Within EAM (force field), the (110) facet of MoSi2-type FeAl2 (10.5 Å film) is found to have a specific surface energy of 1.09 J m⁻².